A thin (100)-oriented layer of FePd2Cu (about 8 Å thick ({110} on the underlying tetragonal axes), with Ni for the outermost Cu) was studied in DFT (PBEsol), where its magnetic moment equals 1.05 μB per atom. Substitutional Cu on the Ni site (Cu_Ni) (site 1 of 2) in Mn3Fe3Co2Ni2 in P4mm (25% Cu) was studied in DFT (PBEsol) (remark: doubtful), where its lattice parameter a equals 2.438 Å, its cell parameter along the c axis equals 17.64 Å, its average bond length at the dopant site (12 nearest neighbors) equals 2.495 Å and its volumetric strain based on volume per atom equals 1.017 %.